Computed values

| Formula | Space group | System | Functional | κL along the highest-κ direction at 300 K (r2SCAN, BTE) [W/(m·K)] | Smallest eigenvalue of the κL tensor at 300 K (r2SCAN-BTE) [W/(m·K)] | Ratio of maximum to minimum directional lattice thermal conductivity at 300 K from the Boltzmann transport equation with the r2SCAN functional | κL (avg., isotopically pure, 300 K, r2SCAN-BTE) [W/(m·K)] | Average phonon linewidth-to-frequency ratio at 300 K from the Boltzmann transport equation with r2SCAN [%] | Fractional contribution of intermode tunnelling to κph at T = 300 K from the phonon Boltzmann equation in r2SCAN [%] |
|---|---|---|---|---|---|---|---|---|---|
| hexagonal Y2O3 | P-3m1 | temperature: 300 | r2SCAN | 5.89 | 5.76 | 1.02 | 5.85 | 3.4 | 6 |